Computed values

We ran HSE06 on Ta substituting for Ti (TaTi) in r-Al2Ti (sublattice concentration 1/8) (remark: doubtful: it includes the strain energy of another functional's geometry) and found that its substitution energy E_sub is 0.52 eV.
When W substituting for Bi (WBi) in Bi2MgO6 (P42/mnm, No. 136) (sublattice concentration 1/8) is calculated with optB88-vdW (remark: doubtful: it includes the strain energy of another functional's geometry), the substitution energy E_sub is -5.85 eV.
When Ti substituting for W (TiW) in Ta3W (P4/mmm, No. 123) (sublattice concentration 1/8) is calculated with r2SCAN, the substitution energy E_sub is 0.23 eV.
When Mo substituting for Pd (Mo_Pd) in Pd3V (Pm-3m, No. 221) (sublattice concentration 1/24) is calculated with r2SCAN (remark: doubtful), the substitution energy E_sub is 1.32 eV.
When Nb substituting for Hf (NbHf) in Hf2S2Se4Ti (P-3m1, No. 164) (sublattice concentration 1/8) is calculated with MS-B86bl (remark: doubtful: it includes the strain energy of another functional's geometry), the substitution energy E_sub is 1.81 eV.
We ran r2SCAN on Al substituting for Zn (AlZn) in AgMnS4Zn2 (I-42m, No. 121) (sublattice concentration 1/8) and found that its substitution energy E_sub is -1.67 eV.
We ran PET-OMAD-S (machine-learned potential) on Ge substituting for Ga (GeGa) (site 1 of 8) in ordered GaP0.25As0.375Sb0.375 (Pm, No. 6) (sublattice concentration 1/16) and found that its substitution energy E_sub is 0.85 eV.
We ran r2SCAN on Ta substituting for Ti in L12 TiPt3 (Pm-3m) (1 in 8) and found that its substitution energy E_sub is 1.10 eV.
We ran r2SCAN+rVV10 on Li substituting for Ag (LiAg) in AgAl4 (I4/mmm, No. 139) (sublattice concentration 1/5) (remark: doubtful: it includes the strain energy of another functional's geometry) and found that its substitution energy E_sub is -0.52 eV.
When In substituting for Hf (InHf) in ordered Hf0.5Ti0.5Te2 (P2/m, No. 10) (sublattice concentration 1/4) is calculated with r2SCAN+D3(BJ), the substitution energy E_sub is 2.59 eV.
We ran SG4 on Ge substituting for P in Ag3PO4 (R3c) (1 in 8) (remark: doubtful: it includes the strain energy of another functional's geometry) and found that its substitution energy E_sub is 3.34 eV.
We ran r2SCAN+SOC on Sn substituting for Al (SnAl) in AlNiTa4 (P4/mcc, No. 124) (sublattice concentration 1/4) (remark: doubtful: it includes the strain energy of another functional's geometry) and found that its substitution energy E_sub is 0.93 eV.